Formula, System, Functional, Remark, Result
Mo diffusion in bulk fcc Ir, -, RPBE, the same calculation in r2SCAN missed its lab check, "E_a (diffusion, incl. any defect formation) 4.37 eV"
diffusion of Bi along the Σ11 (113)[1-10] symmetric tilt GB in fcc Cu, -, RPBE, the same calculation in r2SCAN missed its lab check, "Q along [1-10] (formation + migration) 1.09 eV; Q along [33-2] (formation + migration) 1.25 eV; activation energy difference relative to bulk diffusion, along the easiest direction -0.17 eV; Q_gb,min − Q_bulk + E_seg -0.67 eV"
O diffusion along the Σ7 (321)[-111] symmetric tilt grain boundary in bcc Mo, -, RPBE, the same calculation in r2SCAN missed its lab check, Q along [-111] (formation + migration) 0.44 eV; Q along [1-45] (formation + migration) 2.35 eV
Ti diffusion along the coincidence interface of Rh(111) with Ti-terminated TiN(111), "matched at 16:13 surface cells, rotated by 13.9°, TiN strained by -0.4% and -0.4%", r²SCAN, "this method missed its lab check; an idealized interface; metastable, as the host can rebuild around the defect", "Q along [-101] (formation + migration) 3.33 eV; Q along [1-21] (formation + migration) 3.33 eV; activation energy difference relative to bulk diffusion, along the easiest direction -0.39 eV; Q_gb,min − Q_bulk + E_seg -0.21 eV"
grain boundary diffusion of Sn along the Σ5 (210)[001] symmetric tilt grain boundary in fcc Rh, -, GGA-PBEsol, the same calculation in r2SCAN missed its lab check, "Q along [001] (formation + migration) 2.18 eV; Q along [1-20] (formation + migration) 2.74 eV; activation energy difference relative to bulk diffusion, along the easiest direction -1.57 eV; Q_gb,min − Q_bulk + E_seg -2.27 eV"